With r2SCAN+rVV10, we obtain for a neutral Au-on-In antisite defect (Au_In) (next to 1 Ag, 1 Au, 3 In and 4 Ni) in Ni-Au-Ag-In compound Ni4AuAgIn6 (P2/m) (36-atom simulation cell) a DOS within ~0.4 eV of EF of 0.459 states/eV per atom. With DFT-LDA, we obtain for a neutral Y-on-Ga antisite defect (Y_Ga) in Y-Ga-Al compound Y2Ga3Al3 (R-3m) (32-atom simulation cell) a DOS within ~0.4 eV of EF of 0.383 states/eV per atom. With r2SCAN meta-GGA, we obtain for a neutral Cu-on-Zn antisite (next to 4 Ir and 8 Zn) in Ir2CuZn5 (I4/mmm) (32-atom cell) a DOS within ~0.4 eV of EF of 0.306 states/eV per atom. Calculations on a neutral missing Sc atom (v_Sc) (10-fold site) in Sc-Ag-Ga compound Sc8AgGa2 (C2/m) (33-atom simulation cell) with HISS yield a DOS within ~0.4 eV of EF of 0.713 states/eV per atom.